First-principles data

* ScTaC$_2$ (R$\bar{3}$m): DFT (LDA) (remark: doubtful: it includes the strain energy of another functional's geometry) formation energy -0.76 eV per atom
* Ge$_2$BiSbTe$_4$Se (Cm): DFT-PBEsol (remark: doubtful: it includes the strain energy of another functional's geometry) formation energy -0.09 eV per atom
* TaNbO$_2$S$_2$ (Cm): DFT-PBE (remark: doubtful: it includes the strain energy of another functional's geometry) formation energy -1.67 eV per atom
* HfScW2Mo2 (Imm2): optB88-vdW formation energy -0.09 eV per atom